* clean TiN(100), reaction [C4H7O]* + Ru(tmm)(CO)3 → [C4H7O]Ru(tmm)(CO)2* + CO (Ru(tmm)(CO)3 = tricarbonyl(trimethylenemethane)ruthenium) at a full inhibitor layer of butanal (bound by butanal → C4H7O* + ½ H2; 5.6 per nm²), less one molecule per cell,, A = 1.78 nm² per cell: rev-vdW-DF2//r2SCAN+rVV10 (remark: not checked against measurements; from a constrained structure, not a true saddle) transition-state energy (relative to the separated reactants) 2.11 eV, activation barrier (from the adsorbed state) 2.43 eV
* non-crystalline InGaZnO4, O atom (neighbours Ga at 1.81 Å (which has 4 O), Zn at 1.97 Å (5 O), In at 2.10 Å (5 O); 3.6 Å from the defect) at interstitial H (charge -1; as H on metal; nearest metals Ga at 1.6 Å, Zn at 1.7 Å, In at 2.9 Å, Zn at 3.0 Å and Zn at 3.5 Å): LAK ΔSCF on r2SCAN geometries (remark: not checked against measurements; a learned potential made the glass; usually not the lowest form at this charge; includes a lasting rearrangement of the glass; without the cell's charged background, about 0.2 eV higher per unit of positive charge) core-level O 1s binding-energy shift (relative to its element's mean in the defect-free film) -0.18 eV
* CuAl2 (I4/mcm), B trapped at a vacancy of Cu, B next to 2 Cu and 8 Al, including the vacancy's formation, B taken from B2H6 with release of H2, removed Cu referred to the pure element: r2SCAN (remark: not checked against measurements) solution energy (without zero-point energy) 1.74 eV, solution energy (with zero-point energy) 1.35 eV
* SiO2 on a Si(001) substrate (model #2), Si dangling bond (backed by three Si, a centre of the Pb family) near the interface, 1.1 Å into the Si from interface 1, total charge 0, reaction: Si• + H2 → Si-H + H: r2SCAN+rVV10 (remark: one path at one site in one model; the released atom ends up bonded, not free; the same calculation in HSE06 missed its lab check) forward barrier 0.83 eV
* reactant complex of the gas-phase ligand exchange Rh(acac)(cod) + Zn(C2H5)2 → Rh(C2H5)(cod) + Zn(C2H5)(acac), singlet; acac: acetylacetonate, cod: 1,5-cyclooctadiene: r2SCAN-D4//ωB97X-D3(BJ) (remark: not checked against measurements) enthalpy at 298 K relative to the separated reactants -42.0 kJ/mol
* Mo(110), with half a layer of O in threefold hollows (2×1), surface Mo atom (bonded to 2 O and 10 Mo, and to O of the adsorbate; 1.1 Å below the adsorbate-free surface's top heavy atom) beside intact adsorbed acetic acid, coverage 0.89 per nm²: r2SCAN+rVV10 shortest bond length Mo-O 2.04 Å, longest bond length Mo-O 2.08 Å, shortest bond length Mo-Mo 2.62 Å, longest bond length Mo-Mo 3.20 Å, bond length Mo-O (to the adsorbate) 2.31 Å
* monoclinic ZrO2 (P21/c, no. 14), interstitial H paired with interstitial H, charge +1, spin 1/2, about C1 symmetry, nucleus: O with 4 Zr at 2.15 to 2.27 Å, 3.87 Å from the atom with the most spin: HSE06 (remark: this charge is never the stable one) principal ¹⁷O hyperfine value (smallest in size) 1.84 MHz, principal ¹⁷O hyperfine value (middle in size) 2.06 MHz, principal ¹⁷O hyperfine value (largest in size) -6.24 MHz, core-polarization part of the isotropic ¹⁷O hyperfine coupling 1.71 MHz
* gaseous YCl3(CO), name: carbonyltrichloroyttrium: ωB97M-V without VV10//ωB97X-D3(BJ) dipole moment 1.84 D